The band of the Hf-O stretch of OH bonded to Hf (the 3rd highest in wavenumber of 3 such; 2 modes per cell) at the reacting site after the step O-HfCl(OH)2* + H2O → O-Hf(OH)3* + HCl (earlier: HfCl4 binds at O-H and loses Cl as HCl, then H2O replaces the grafted group's Cl with OH, releasing HCl (twice)) on α-cristobalite SiO2(101) surface with 4.9 single silanol groups per nm² (1.6 nm² per periodic cell) was studied in r²SCAN+rVV10 (remark: the product may have lower forms; less sure, as it couples to atoms that were held), where its contribution of the assigned motion to the band equals 61 %.
The band of the skeletal bend at C bonded to three C and Ru (2 modes per cell) at the reacting site after the step Ru(dmbd)(CO)3 → Ru(dmbd)(CO)2* + CO (dmbd = 2,3-dimethylbutadiene) on β-Si3N4(0001) surface terminated with 6.0 NH2 and 6.0 NH per nm² (1.5 nm² per periodic cell) was studied in r²SCAN+rVV10 (remark: the product may have lower forms), where its contribution of the assigned motion to the band equals 32 %.